Crystal & Case & Functional & Result \\
\hline
Ru (0001), bare & reaction Hf(NMe2)4 → C8H23HfN4* + H* (by C-H scission; Hf(NMe2)4 = tetrakis(dimethylamido)hafnium) at a full inhibitor layer of benzenethiol (bound by PhSH → C6H5S* + ½ H2; 1.9 per nm²), less one molecule per cell,, supercell area of 1.57 nm² & r2SCAN+rVV10 & reacting C···H separation at the transition state 1.49 Å; reacting H···Ru separation at the transition state 1.68 Å; reacting C···Ru separation at the transition state 2.28 Å \\
W (110), bare & reaction Hf(MeCp)2Me2 → C14H19Hf* + H* (by C-H scission; Hf(MeCp)2Me2 = dimethylbis(methylcyclopentadienyl)hafnium) at a full inhibitor layer of aniline (bound by aniline → C6H6N* + ½ H2; 2.7 per nm²), less one molecule per cell,, supercell area of 1.48 nm² & r2SCAN+rVV10 & reacting C···H separation at the transition state 1.46 Å; reacting H···W separation at the transition state 1.86 Å; reacting C···W separation at the transition state 2.30 Å \\